First-principles data

ωB97M-V//r²SCAN+rVV10 predicts that the reaction AlCl2* + F* + SiCl4(g) → AlCl3* + SiFCl3(g) at a top Al atom (originally bonded to 3 F and 3 O) on surface-fluorinated α-Al₂O₃(0001), 10.2 F nm⁻² (rebuilt surface geometry, in-plane cell area 1.37 nm²) (remark: not checked against measurements; a state may be metastable; the starting site has a lower form; the surface has many rebuilt forms, and lower ones may exist) has a ΔE_uptake of the ligand of 0.04 eV.